Calculated properties

CaPd2Sn (P63/mmc) by r2SCAN -> lattice constant a 4.568 Å, cell parameter along the c axis 9.233 Å
La2PtPdP2 (P-6m2), neutral P monovacancy (next to 3 Pt), 24-atom cell, from the pure elements by MACE-MPA-0 (machine-learned potential) -> formation energy 3.13 eV
SrSn2Te3 (C2/m), S substituting for Te (site 1 of 2), 1 in 15 by optB88-vdW (remark: doubtful: the cells may differ in a second way, such as a distortion that only some of them made, so their differences needn't come from the stated change) -> calculated widest band gap in the vicinity of the Fermi level 1.050 eV, calculated highest occupied to lowest unoccupied eigenvalue gap 1.050 eV
W2Ir5Pt (Amm2), neutral W monovacancy (site 2 of 2), 32-atom cell by r2SCAN -> electronic density of states near the Fermi level (within about 0.4 eV) 0.549 states/eV per atom
Ti3VSi2Ge2 (Pmmm), neutral vanadium antisite on the Ti site (site 2 of 3), 32-atom cell, from the pure elements by r2SCAN -> formation energy 0.65 eV
RuPdP (F-43m) by PBEsol (remark: without LO-TO splitting) -> highest phonon wavenumber at q = 0 (without LO–TO splitting) 333 1/cm
BaMgAu2Zn, (100) film, about 9 Å thick by HSE06 -> calculated band gap 0.00 eV
Ca9In4 (I4/m) by PET-OMat-S (machine-learned potential) -> volume per atom 33.3 Å³ per atom